cadmium indium oxide (CdIn2O4) (I41/amd, no. 141), Cu replacing Cd (Cu_Cd), 1 in 4; GGA-PBEsol; M_tot per cell: 1 μB; maximum local spin moment: 0.591 μB
Mg3S5Se3Zn5 (Pm, no. 6), P replacing Se (P_Se) (site 3 of 3), 1 in 6; DFT-LDA (remark: doubtful: the moment doesn't fit the electron count, so bands are partly filled on this k-mesh); M_tot per cell: 0.556 μB; maximum local spin moment: 0.247 μB
CdIn4P4S (R3m, no. 160), Ge replacing In (Ge_In) (site 4 of 4), 1 in 16; DFT-LDA (remark: doubtful); M_tot per cell: 0.316 μB; maximum local spin moment: 0.041 μB
barium lanthanum iron oxide (Ba2LaFeO6) (Fm-3m, no. 225), Rb replacing Ba (Rb_Ba), 1 in 8; r²SCAN (remark: not the ground state); M_tot per cell: 13 μB; maximum local spin moment: 2.524 μB
barium iridium platinum oxide (BaIrPtO6) (P312, no. 149), neutral Ba self-interstitial (Ba_i), 27-atom cell; BLYP (remark: doubtful: the moment doesn't fit the electron count, so bands are partly filled on this k-mesh); M_tot per cell: 5.57 μB; maximum local spin moment: 0.845 μB
NaLaTl2I6 (R3), Zn substituting for Na, 1 in 4; r2SCAN+rVV10; M_tot per cell: 1 μB; maximum local spin moment: 0.297 μB
Cd6SSe3Te2 (Pm, no. 6), Sb replacing Te (Sb_Te) (site 1 of 2), 1 in 8; BEEF-vdW (remark: doubtful); M_tot per cell: 0.026 μB; maximum local spin moment: 0.002 μB
zinc tantalum oxide (Zn3Ta2O8) (C2/c, no. 15), Cu replacing Zn (Cu_Zn) (site 2 of 2), 1 in 6; WC; M_tot per cell: 1 μB; maximum local spin moment: 0.580 μB
roquesite (CuInS2), Rh replacing Cu (Rh_Cu), 1 in 8; optB88-vdW (remark: doubtful: the moment doesn't fit the electron count, so bands are partly filled on this k-mesh); M_tot per cell: 1.111 μB; maximum local spin moment: 0.684 μB
kagome-staircase Ni3O8V2, In replacing Ni (In_Ni) (site 2 of 2), 1 in 6; r²SCAN; M_tot per cell: 9 μB; maximum local spin moment: 1.605 μB
ceria (CeO2) (Fm-3m, no. 225), Ge replacing O (Ge_O), 1 in 32; r²SCAN; M_tot per cell: 4 μB; maximum local spin moment: 0.352 μB
cesium gold sulfide (CsAuS) (Cmcm, no. 63), As replacing S (As_S), 1 in 8; GGA-PBEsol; M_tot per cell: 1 μB; maximum local spin moment: 0.299 μB